Task: estimate the r2SCAN+U result for CaFe2AmO6 [P21].
Answer: number of 2p electrons per oxygen atom in filled states 5.0 and DOS-weighted average of E − E_VBM over occupied O 2p states -2.62 eV

Q: What does r2SCAN give for AgRbSeO4 [P6_3]?
A: The number of 4p electrons per rubidium atom in filled states is 6.0, the DOS-weighted average of E − E_VBM over occupied Rb 4p states is -9.00 eV, the number of 4d electrons per silver atom in filled states is 9.9, the DOS-weighted average of E − E_VBM over occupied Ag 4d states is -1.10 eV, the number of 4p electrons per selenium atom in filled states is 1.4 and the DOS-weighted average of E − E_VBM over occupied Se 4p states is -5.97 eV.

Task: estimate the r2SCAN+rVV10 result for iridium vanadium telluride (IrVTe4) [Cm].
Answer: number of 5d electrons per iridium atom in filled states 8.1, DOS-weighted average of E − EF over occupied Ir 5d states -3.14 eV, number of 3d electrons per vanadium atom in filled states 3.9, DOS-weighted average of E − EF over occupied V 3d states -1.56 eV, number of 5s electrons per tellurium atom in filled states 1.9 and DOS-weighted average of E − EF over occupied Te 5s states -11.45 eV

Q: What does r2SCAN give for silver vanadium fluoride (Ag7VF12) [R-3]?
A: The number of 4d electrons per silver atom in filled states is 9.9, the DOS-weighted average of E − E_VBM over occupied Ag 4d states is -1.55 eV, the number of 3d electrons per vanadium atom in filled states is 2.7, the DOS-weighted average of E − E_VBM over occupied V 3d states is -5.82 eV, the number of 2p electrons per fluorine atom in filled states is 5.6 and the DOS-weighted average of E − E_VBM over occupied F 2p states is -4.67 eV.

Q: What does r2SCAN give for lanthanum rhodium silver silicide (La3Rh2Ag2Si4) [Immm]?
A: The number of 5d electrons per lanthanum atom in filled states is 2.2, the DOS-weighted average of E − EF over occupied La 5d states is -2.41 eV, the number of 4f electrons per lanthanum atom in filled states is 0.2, the DOS-weighted average of E − EF over occupied La 4f states is -2.01 eV, the number of 4d electrons per rhodium atom in filled states is 8.3 and the DOS-weighted average of E − EF over occupied Rh 4d states is -3.30 eV.

Task: estimate the r2SCAN result for yttrium titanium rhodium arsenide (Y2TiRh4As3) [P-4m2].
Answer: number of 4d electrons per yttrium atom in filled states 2.1, DOS-weighted average of E − EF over occupied Y 4d states -2.74 eV, number of 3d electrons per titanium atom in filled states 2.8, DOS-weighted average of E − EF over occupied Ti 3d states -2.26 eV, number of 4d electrons per rhodium atom in filled states 8.3 and DOS-weighted average of E − EF over occupied Rh 4d states -3.03 eV

Task: estimate the r2SCAN result for intermetallic LaCo2Sn2 [C2/m].
Answer: number of 5d electrons per lanthanum atom in filled states 2.2, DOS-weighted average of E − EF over occupied La 5d states -2.30 eV, number of 4f electrons per lanthanum atom in filled states 0.2, DOS-weighted average of E − EF over occupied La 4f states -1.42 eV, number of 3d electrons per cobalt atom in filled states 7.8 and DOS-weighted average of E − EF over occupied Co 3d states -2.01 eV

Q: What does r2SCAN give for Ca2AgZn7 [P-4m2]?
A: The number of 4d electrons per silver atom in filled states is 9.9, the DOS-weighted average of E − EF over occupied Ag 4d states is -5.20 eV, the number of 3d electrons per zinc atom in filled states is 10 and the DOS-weighted average of E − EF over occupied Zn 3d states is -7.48 eV.